At the r2SCAN+rVV10 level, a sheet of Mo2S2SeTe (+1.6% biaxial strain in its plane) (remark: doubtful) shows an electron affinity of 4.56 eV.